Relaxed structures from a DFT study of an O vacancy near the interface of ZrO2/SiO2 on Si(001)

They can include metastable forms and reference structures, such as a clean host or a free molecule. Learned potentials proposed many of the starting structures, and made any amorphous part.

A periodic cell (H8O259Si244Zr66), relaxed in HSE06:
577
Lattice="10.8885 10.8885 0 -10.8885 10.8885 0 1.0815 -0.3679 38.1182" pbc="T T T"
O -2.561 8.105 0.237
O -8.03 13.605 0.17
O 2.862 13.61 0.177
O -2.564 18.989 0.231
Si -1.421 9.26 0.296
Si -6.853 14.728 0.303
Si 4.038 14.734 0.297
Si -1.426 20.146 0.285
Si 1.597 1.721 0.431
Si 2.01 7.042 0.389
Si 1.605 12.606 0.418
Si 2.007 17.933 0.397
Si -3.679 6.965 0.523
Si -6.782 9.38 0.454
Si 4.109 9.379 0.451
Si -3.682 17.849 0.516
Si -1.711 3.566 0.638
Si -3.38 12.675 0.591
Si 7.503 12.679 0.586
Si -1.708 14.452 0.638
Si 0.25 8.137 1.57
Si -8.061 10.935 1.643
Si 2.831 10.936 1.639
Si 0.245 19.029 1.569
Si 3.028 5.449 1.734
Si -2.409 10.897 1.739
Si 8.477 10.897 1.729
Si -5.215 13.658 1.679
Si 5.673 13.663 1.678
Si 3.029 16.338 1.735
Si -2.576 5.376 1.827
Si -5.252 8.183 1.772
Si 5.638 8.18 1.769
Si -2.576 16.263 1.824
Si 0.103 2.752 1.871
Si 0.108 13.634 1.863
Si -1.098 6.786 3.02
Si -9.361 9.527 3.021
Si 1.532 9.527 3.019
Si -6.617 12.259 3
Si 4.273 12.26 2.998
Si -1.1 17.674 3.018
Si 1.56 4.148 3.086
Si -6.548 6.79 3.147
Si 4.341 6.789 3.146
Si -3.855 9.563 3.072
Si 7.034 9.563 3.067
Si 1.56 15.034 3.082
Si -1.108 1.283 3.207
Si -3.965 4.098 3.18
Si -1.102 12.174 3.209
Si -3.964 14.986 3.179
Si -7.977 8.183 4.406
Si -2.482 8.156 4.393
Si 2.913 8.182 4.406
Si -5.259 10.908 4.407
Si 5.63 10.908 4.404
Si -7.96 13.62 4.399
Si 2.929 13.62 4.397
Si -2.483 19.045 4.391
Si -2.54 2.699 4.457
Si 0.215 5.479 4.462
Si -10.635 10.829 4.515
Si 0.256 10.828 4.515
Si -2.538 13.588 4.456
Si 0.215 16.366 4.458
Si -5.247 5.458 4.558
Si -5.247 16.346 4.557
Si -1.156 4.083 5.794
Si 4.251 4.073 5.825
Si -3.832 6.827 5.825
Si 1.569 6.837 5.801
Si -6.604 9.536 5.783
Si -1.151 9.49 5.817
Si 4.286 9.536 5.782
Si -3.906 12.244 5.801
Si 6.982 12.244 5.801
Si -9.285 12.252 5.807
Si 1.606 12.252 5.807
Si -1.156 14.972 5.793
Si 4.251 14.961 5.825
Si -3.832 17.716 5.824
Si 1.567 17.724 5.8
Si -1.153 20.378 5.817
Si -2.526 10.878 7.136
Si 8.362 10.878 7.136
Si 0.212 2.721 7.154
Si -2.497 5.441 7.186
Si 2.91 5.465 7.159
Si -5.228 8.184 7.159
Si 0.207 8.151 7.188
Si 5.661 8.184 7.159
Si -7.939 10.899 7.182
Si 2.951 10.899 7.181
Si -5.251 13.61 7.162
Si 0.213 13.609 7.153
Si 5.637 13.61 7.162
Si -2.497 16.33 7.185
Si 2.909 16.353 7.158
Si 0.206 19.038 7.186
Si -1.174 1.355 8.498
Si -3.89 4.075 8.521
Si 1.559 4.108 8.513
Si -6.595 6.803 8.514
Si 4.294 6.804 8.514
Si -9.318 9.522 8.521
Si -3.863 9.54 8.525
Si 1.571 9.523 8.521
Si 7.026 9.54 8.525
Si -1.173 12.244 8.497
Si -6.576 12.26 8.547
Si 4.313 12.26 8.547
Si -3.89 14.964 8.52
Si 1.559 14.997 8.512
Si -1.146 6.8 8.56
Si -1.146 17.688 8.559
Si 2.951 2.778 9.862
Si -5.242 5.44 9.886
Si 0.209 5.435 9.911
Si 5.647 5.44 9.885
Si -7.937 8.175 9.883
Si -2.524 8.17 9.903
Si 2.952 8.175 9.883
Si 8.365 8.171 9.903
Si -5.196 10.905 9.895
Si 0.167 10.862 9.852
Si 5.693 10.905 9.895
Si 11.056 10.862 9.852
Si -2.541 13.59 9.879
Si 8.347 13.59 9.88
Si 2.951 13.667 9.862
Si 0.209 16.324 9.91
Si 1.559 1.373 11.098
Si 1.559 12.262 11.098
Si -1.204 4.079 11.224
Si -3.903 6.81 11.246
Si 1.585 6.815 11.244
Si 6.986 6.809 11.245
Si -6.534 9.527 11.226
Si 4.355 9.527 11.225
Si -1.204 14.968 11.222
Si 1.585 17.703 11.244
Si 4.314 4.1 11.296
Si -1.184 9.533 11.289
Si 9.704 9.533 11.289
Si -3.863 12.241 11.313
Si 7.025 12.241 11.313
Si 4.314 14.988 11.297
Si -7.923 10.969 12.428
Si 2.966 10.969 12.426
Si 0.172 2.649 12.462
Si 0.172 13.537 12.461
Si -2.553 5.459 12.603
Si 2.965 5.511 12.634
Si 0.218 8.168 12.603
Si -2.552 16.346 12.601
Si 2.964 16.4 12.635
Si 0.218 19.056 12.604
Si -5.207 8.172 12.664
Si 5.681 8.172 12.662
Si -2.559 10.844 12.724
Si 8.33 10.844 12.725
Si -5.214 13.614 12.685
Si 5.675 13.614 12.685
Si 1.529 4.039 13.736
Si 1.528 14.927 13.736
Si -9.223 9.6 13.77
Si 1.667 9.6 13.766
Si -1.16 6.815 13.959
Si -6.614 12.201 13.956
Si -1.107 12.207 13.956
Si 4.274 12.2 13.955
Si 9.782 12.207 13.957
Si -1.161 17.702 13.958
Si -6.637 6.915 14.083
Si 4.253 6.914 14.082
Si -3.878 15.006 14.054
Si 7.009 15.007 14.055
Si -3.884 9.473 14.181
Si 7.004 9.473 14.18
Si 2.618 2.518 15.101
Si 0.041 5.176 15.093
Si 2.618 13.405 15.1
Si 0.04 16.063 15.092
Si 0.561 0.181 15.189
Si -2.168 2.964 15.22
Si -7.611 8.775 15.245
Si 3.277 8.773 15.242
Si 0.56 11.069 15.185
Si -2.168 13.851 15.222
Si -5.792 10.4 15.254
Si 5.096 10.398 15.254
Si -5.034 5.762 15.354
Si 5.856 5.761 15.352
Si -2.645 7.842 15.504
Si 8.243 7.842 15.502
O 1.561 1.392 15.627
O 1.56 12.279 15.629
O -1.053 4.081 15.693
O -1.053 14.969 15.693
O -3.825 6.761 15.798
O 7.064 6.761 15.799
H 0.821 5.797 16.185
H 0.821 16.686 16.183
O 3.035 3.325 16.447
O 3.037 14.214 16.445
O 0.317 10.247 16.585
O -2.72 13.092 16.56
O 8.17 13.093 16.558
O 0.322 21.14 16.592
O 2.495 8.657 16.711
H -5.513 10.826 16.655
H 5.374 10.825 16.655
O 2.499 19.551 16.716
O 5.138 5.392 16.767
O 5.138 16.285 16.77
O -1.981 8.094 16.996
O -1.978 18.986 16.991
Si 1.291 9.368 17.558
Si 1.295 20.261 17.565
Si 2.581 3.392 17.997
Si 2.581 14.283 17.994
O -4.415 14.428 17.972
O 6.476 14.431 17.969
O -0.846 16.826 18.046
O 1.068 4.006 18.132
O -0.846 5.935 18.052
Si -3.019 13.614 18.061
Si 7.87 13.615 18.058
O 1.069 14.898 18.126
Si 5.317 4.645 18.178
Si -1.096 7.524 18.244
Si 5.318 15.535 18.18
Si -1.095 18.415 18.239
O 0.341 8.262 18.253
O 0.343 19.152 18.254
O -1.661 3.498 18.533
O -1.662 14.389 18.53
O -8.242 12.802 18.619
O 2.64 12.804 18.614
O 3.825 4.21 18.669
Si -0.387 4.515 18.698
O -8.915 10.271 18.726
O 1.97 10.272 18.715
O 3.826 15.097 18.668
Si -0.387 15.406 18.692
O -3.387 12.402 19.037
O 7.496 12.401 19.03
O -4.955 5.569 19.362
O 5.931 5.571 19.358
Si -8.831 11.653 19.568
Si 2.05 11.651 19.559
O -1.854 7.773 19.684
O -1.856 18.664 19.678
O 0.553 1.249 19.958
O 0.548 12.132 19.957
O -4.241 10.113 20.054
O 6.647 10.115 20.053
O -0.181 4.743 20.276
Si -3.355 11.458 20.334
Si 7.536 11.459 20.327
O -0.18 15.632 20.27
O 9.119 11.143 20.547
O -1.772 11.138 20.557
Si -4.517 5.204 20.881
O -7.956 11.488 20.913
O 2.931 11.48 20.899
Si -4.522 16.096 20.877
Si -0.497 1.029 21.14
Si -0.498 11.914 21.144
O -3.071 4.56 21.165
O -3.075 15.451 21.158
Si -1.689 8.007 21.287
Si -1.689 18.896 21.279
Zr -4.913 8.821 21.37
Zr 5.974 8.826 21.372
O -5.612 15.062 21.52
O 5.279 15.058 21.52
O -4.537 6.669 21.588
O 6.348 6.675 21.581
O -0.519 8.959 21.685
O -3.83 12.127 21.718
O 7.066 12.132 21.712
O -0.521 19.851 21.676
O 3.254 5.778 21.774
O 3.251 16.663 21.766
Zr -1.172 4.476 21.896
Zr -1.176 15.36 21.887
O -0.857 2.417 21.961
O -6.753 8.247 21.971
O 4.136 8.251 21.988
O -0.855 13.303 21.963
O -1.57 6.6 22.139
O -3.039 8.582 22.086
O 7.849 8.584 22.08
O -1.569 17.489 22.13
O 2.851 3.17 22.247
O 2.847 14.054 22.231
Si 3.892 4.385 22.29
O 1.547 7.696 22.271
Si 3.889 15.268 22.279
O 1.546 18.586 22.258
O 0.171 0.294 22.425
O 0.174 11.179 22.427
Si 3.017 7.199 22.489
Si 3.015 18.087 22.476
O -5.5 10.287 22.667
O 5.38 10.299 22.661
Zr -7.753 11.938 22.831
Zr 3.132 11.93 22.812
O 0.389 4.807 23.248
Zr 0.69 9.238 23.227
O 0.389 15.694 23.231
Zr 0.691 20.129 23.216
Zr -3.313 6.645 23.414
O -8.3 9.976 23.372
O 2.588 9.979 23.379
Zr -3.313 17.534 23.405
Zr -4.309 11.761 23.617
Zr 6.58 11.775 23.607
O -6.012 12.832 23.677
O 4.865 12.833 23.663
O 1.605 1.834 23.827
O 1.611 12.714 23.823
O 3.857 4.606 23.944
O 3.855 15.485 23.933
O -4.422 15.922 23.943
O -2.036 4.893 24.038
O -4.418 5.029 23.956
O -2.036 15.774 24.019
Zr -0.454 1.563 24.052
Zr -0.451 12.441 24.06
O -2.473 12.895 24.101
O 8.415 12.916 24.107
O 3.344 18.106 24.141
O 3.346 7.22 24.154
O -5.009 7.624 24.151
O 5.885 7.629 24.151
Zr -6.453 9.219 24.237
Zr 4.439 9.222 24.239
Zr 1.853 3.843 24.267
Zr 1.846 14.727 24.252
Zr -0.468 6.041 24.842
O 0.572 7.848 24.795
Zr -0.466 16.927 24.822
O 0.569 18.741 24.78
O -2.174 7.46 24.884
O -0.245 10.631 24.855
O 10.639 10.648 24.855
O -2.165 18.338 24.871
O -4.657 10.171 24.993
O 6.255 10.176 24.969
Zr 5.038 5.945 25.11
Zr -3.375 14.521 25.145
Zr 5.021 16.831 25.099
O -7.176 11.212 25.2
O 3.736 11.201 25.213
Zr 7.515 14.53 25.173
O 0.111 3.079 25.369
O 0.118 13.966 25.36
O 1.38 16.385 25.545
O 1.372 5.493 25.573
O -4.311 12.586 25.627
O 6.57 12.6 25.615
Zr -6.352 13.091 25.83
Zr 4.529 13.098 25.8
O 2.715 3.031 26.002
O 2.713 13.923 25.994
Zr 2.146 7.322 26.147
O -7.184 8.773 26.14
O 3.718 8.77 26.149
O -5.295 14.911 26.06
O 5.583 14.918 26.063
Zr 2.133 18.216 26.135
O -4.197 6.287 26.465
O 6.71 6.275 26.456
O 3.755 6.032 26.641
O -2.28 9.776 26.637
O 8.622 9.766 26.619
O 3.751 16.935 26.638
O -1.123 6.009 26.716
O -1.092 16.9 26.703
Zr 6.835 10.643 26.848
Zr -2.584 7.6 26.894
Zr 8.318 7.581 26.886
Zr -0.359 10.428 26.926
Zr 10.532 10.442 26.923
Zr -4.077 10.665 26.872
O 1.478 0.796 27.006
O 1.297 9.137 27.023
Zr -7.856 10.475 27.041
O 1.484 11.677 26.996
O -2.89 14.641 27.041
O 1.284 20.032 27.014
O -2.93 3.753 27.098
Zr 3.034 10.468 27.051
O -0.948 1.481 27.201
O -0.941 12.354 27.175
Zr 0.939 2.739 27.275
Zr 0.953 13.62 27.273
O -6.17 11.787 27.469
O 4.724 11.818 27.47
O -4.386 8.846 27.707
O 6.51 8.836 27.688
Zr -4.41 4.951 28.022
Zr -4.372 15.801 28.024
O -0.906 7.952 28.142
O -0.908 18.837 28.142
O 1.915 6.888 28.203
O 1.872 17.764 28.179
O -0.5 3.939 28.34
O -3.619 12.036 28.311
O 7.297 12.015 28.275
O -0.484 14.816 28.327
O 2.256 3.773 28.458
Zr -1.987 13.38 28.549
O 2.269 14.653 28.452
Zr 3.373 5.476 28.645
Zr 8.896 13.383 28.577
O -5.963 14.565 28.606
O 4.91 14.582 28.605
Zr 3.342 16.376 28.64
O -2.866 6.173 28.697
O -2.839 17.064 28.674
Zr -0.93 5.886 28.894
Zr -0.906 16.767 28.882
O -5.697 6.419 28.993
O 5.222 6.397 28.983
O -8.086 9.687 29.024
O 2.808 9.721 29.038
O -0.243 10.348 29.024
O 10.622 10.346 29.024
Zr 0.847 8.53 29.142
Zr 0.831 19.422 29.136
Zr 5.613 12.759 29.266
Zr -5.276 12.774 29.362
O 0.892 1.886 29.528
Zr 5.802 8.327 29.539
O 0.935 12.77 29.536
Zr -5.11 8.349 29.555
O 7.217 14.246 29.645
O -3.572 14.352 29.567
O -5.479 10.509 29.813
O 5.447 10.503 29.79
O -7.158 12.409 30.041
O 3.801 12.429 30.064
O 0.163 6.968 30.265
O 0.167 17.857 30.263
Zr 2.341 2.971 30.363
O -1.618 12.745 30.43
Zr 2.388 13.869 30.375
O 2.876 5.116 30.524
O 7.404 8.199 30.546
O 9.254 12.754 30.452
O 2.828 16.03 30.509
O -3.508 8.222 30.562
Zr -7.281 10.375 30.683
Zr 3.663 10.383 30.69
Zr 0.039 11.385 30.761
Zr 10.881 11.385 30.762
O -1.358 4.643 30.924
O -1.289 15.507 30.936
O -6.442 8.512 31.085
O 4.458 8.491 31.058
O 0.928 9.373 31.056
O 0.922 20.263 31.052
O -5.032 13.393 31.422
Zr -2.941 14.145 31.573
Zr 7.872 14.15 31.607
O 1.944 0.887 31.777
O 1.056 3.698 31.841
O 2.022 11.765 31.76
O 1.116 14.545 31.888
Si -0.316 4.504 32.141
Si -3.175 8.43 32.129
Si 7.73 8.392 32.116
O 3.52 3.41 32.228
O 3.638 14.342 32.153
Si -0.253 15.37 32.16
O -3.81 4.979 32.266
Zr 0.274 7.901 32.336
O -3.797 15.824 32.27
Zr 0.298 18.761 32.328
O 2.426 7.239 32.443
O -1.712 7.877 32.386
O 2.445 18.11 32.443
O -1.693 18.738 32.377
O 7.464 9.931 32.495
O -3.41 9.979 32.494
O -0.986 10.994 32.459
O 9.86 11.007 32.463
Zr 2.52 5.203 32.638
Si 5.04 13.57 32.563
O 7.725 12.559 32.743
Si -6.055 13.503 32.687
Zr 2.597 16.067 32.655
O 0.342 5.832 32.773
O -3.044 12.615 32.806
O 0.389 16.707 32.774
O 6.538 7.581 32.943
O -7.699 9.866 32.877
O 3.307 9.902 32.883
O -4.361 7.619 32.968
O 4.347 12.102 33.003
Si 8.382 11.13 33.096
Si -2.456 11.152 33.107
Si 2.858 11.447 33.147
O -6.64 12.028 33.058
O 4.753 5.961 33.154
Zr -6.819 7.996 33.174
Zr 4.085 7.982 33.157
Si -8.151 11.392 33.163
O 4.75 16.873 33.167
O -1.109 3.603 33.273
Si 6.397 5.94 33.292
Si -4.496 5.97 33.309
O -1.07 14.488 33.284
O -5.457 14.201 34.035
O 5.441 14.278 34.04
O 0.3 8.724 34.138
O 0.296 19.6 34.129
O 1.92 0.803 34.487
O 1.997 11.719 34.454
O 2.43 5.236 34.595
O 2.44 16.122 34.608
O -3.679 5.856 34.711
O -2.611 10.971 34.728
O 8.24 10.984 34.717
O -3.686 16.719 34.705
Si -0.889 3.446 34.928
Si -0.874 14.328 34.937
O 3.428 7.633 35.005
O 3.41 18.53 35.022
O 0.631 2.892 35.288
O 0.642 13.768 35.295
O 8.802 13.4 35.429
O -1.63 18.346 35.445
O 3.494 2.531 35.527
O -1.243 4.913 35.494
O -1.617 7.465 35.457
O -2.072 13.397 35.453
O 3.5 13.463 35.539
Si 5.123 13.724 35.538
O -1.241 15.795 35.498
Si 1.963 1.953 35.638
Si 2.452 6.475 35.633
Si -0.129 8.146 35.575
Si 1.991 12.847 35.626
Si -5.769 13.678 35.562
Si 2.441 17.362 35.641
Si -0.14 19.025 35.564
Si -2.39 6.062 35.684
Si -3.058 12.14 35.749
Si 7.805 12.153 35.743
O -4.67 12.464 35.698
O 6.204 12.49 35.69
Si -2.395 16.938 35.677
O 0.952 7.003 35.932
O 0.935 17.879 35.931
O -0.082 9.219 36.82
O -5.449 14.67 36.818
O 5.448 14.689 36.824
O -0.092 20.102 36.808
O 1.881 1.249 37.095
O 2.88 5.9 37.091
O 1.903 12.123 37.077
O 2.867 16.792 37.101
O -3.014 5.995 37.18
O 8.149 11.695 37.244
O -3.021 16.878 37.174
O -2.732 11.681 37.253
H -0.154 3.626 37.426
H -5.053 9.585 37.362
H 5.84 9.583 37.36
H -0.154 14.511 37.425
O -6.784 7.883 38.097
O 4.105 7.883 38.093
